Calculated properties

trigonal Al3Pt2 (P-3m1, no. 164), off-center Cl on Al's site, the 1a Al site by DFT-r2SCAN => relaxation volume (180-site supercell) 8.1 Å³, distance from the defect atom to the nearest Pt atom 2.57 Å, displacement of the Cl defect atom from the center of its site 0.92 Å, Bader charge of the Cl defect atom -0.58 e
ferroelectric orthorhombic HfO2, Si atom occupying a Hf lattice site next to a Mg atom occupying a Hf lattice site (Si_Hf–Mg_Hf), in its lowest form at each charge by DFT-HSE06 (remark: not checked against measurements) => relaxation volume (charge -3, Fermi level at the valence band top) 6.9 Å³, relaxation volume (charge -3, Fermi level at the conduction band bottom) 2.7 Å³
Ir, vanadium at a substitutional site by DFT-PBEsol (remark: this method missed its lab check) => relaxation volume -1.5 Å³, slope of the formation energy with tensile biaxial strain in the (111) plane 53 meV/%, slope of the formation energy with tensile strain under uniaxial stress along [100] 15 meV/%
trigonal Al3Cu2 (P-3m1, no. 164), Cu-on-Al antisite defect (Cu_Al), site of multiplicity 2 and symmetry 3m. by DFT-r2SCAN => relaxation volume (135-site supercell) -4.1 Å³, Bader charge of the antisite Cu atom -0.32 e
baddeleyite (ZrO2), vacancy on the O sublattice next to a N atom occupying an O lattice site (V_O–N_O), in its lowest form at each charge by DFT-HSE06 (remark: not checked against measurements) => relaxation volume (charge -1, Fermi level at the valence band top) 1.0 Å³, relaxation volume (charge -1, Fermi level at the conduction band bottom) 1.6 Å³, slope of the formation energy with tensile biaxial strain in the (001) plane (charge -1, Fermi level at the valence band top) -66 meV/%, slope of the formation energy with tensile strain under uniaxial stress along [100] (charge -1, Fermi level at the valence band top) -54 meV/%
θ-Al2O3 (C2/m), Si on Al's site next to a vacancy of Al, in the lowest form on its migration path by DFT-PBEsol (remark: a rival form or path lies close; not checked against measurements) => relaxation volume (charge -2, Fermi level at the valence band top) -2.4 Å³, relaxation volume (charge -2, Fermi level at the conduction band bottom) -16.8 Å³
cubic W (Im-3m, no. 229), W vacancy at the top of the slip by 1/2[11-1] on (112) by DFT-r2SCAN => relaxation volume (far from the fault) -5.6 Å³
AlN, H in an interstitial position next to an Y atom occupying an Al lattice site (H_i–Y_Al), in its lowest form at each charge by DD-r2SCAN (remark: not checked against measurements) => relaxation volume (charge -1, Fermi level at the valence band top) 16.3 Å³, relaxation volume (charge -1, Fermi level at the conduction band bottom) 9.3 Å³, slope of the formation energy with tensile biaxial strain in the (001) plane (charge -1, Fermi level at the valence band top) -453 meV/%, slope of the formation energy with tensile strain under uniaxial stress along [100] (charge -1, Fermi level at the valence band top, minimum over orientations) -183 meV/%, slope of the formation energy with tensile strain under uniaxial stress along [100] (charge -1, Fermi level at the valence band top, maximum over orientations) -119 meV/%